{"formula": "ferroelectric LiNbO3", "sg": "R3c", "case": "interstitial Si", "xc": "HSE06", "remark": "this charge state isn't settled", "nearest-neighbour Si–O distance, charge state +2 [Å]": 1.65, "nearest-neighbour Si–O distance, charge state 0 [Å]": 1.63}